We ran r2SCAN+rVV10 on TiNiSi-type LaPtSn [Pnma] and found that its formation energy per atom is -1.15 eV per atom. When Ba₆Nb₂O₁₁ [Cm] is calculated with r2SCAN, the formation energy per atom is -3.04 eV per atom. We ran r2SCAN on ThPd₂ [I4/mmm] and found that its formation energy per atom is -0.81 eV per atom. We ran r2SCAN on LaNi₄Sn₂ [P4₂/mnm] and found that its formation energy per atom is -0.23 eV per atom. We ran r2SCAN+rVV10 on YPd₃H [Pm3̄m] and found that its formation energy per atom is -0.71 eV per atom. We ran PBE on PbTaSe₂ [P6̄m2] and found that its formation energy per atom is -0.66 eV per atom. We ran r2SCAN+rVV10 on Li₃TaS₄ [I4̄2m] and found that its formation energy per atom is -1.28 eV per atom. When Be [P6₃/mmc] is calculated with r2SCAN, the formation energy per atom is 0.00 eV per atom. When MgAuIn [P6̄2m] is calculated with r2SCAN, the formation energy per atom is -0.42 eV per atom. When CaY₂CF₄ [P3̄m1] is calculated with r2SCAN, the formation energy per atom is -3.09 eV per atom. When Pb₂(BO₃)I [P321] is calculated with HSE06+D3, the formation energy per atom is -1.59 eV per atom. When InOF [Fddd] is calculated with PBEsol, the formation energy per atom is -1.99 eV per atom. When layered LiCrO₂ is calculated with r2SCAN+U, the formation energy per atom is -2.41 eV per atom. We ran r2SCAN+rVV10 on BaHf(BO₃)₂ [R3̄] and found that its formation energy per atom is -3.25 eV per atom. We ran r2SCAN+rVV10 on Hf2Se [P63/mmc] and found that its formation energy per atom is -0.96 eV per atom. When U₃Fe₄Ge₄ [Immm] is calculated with r2SCAN, the formation energy per atom is -0.29 eV per atom.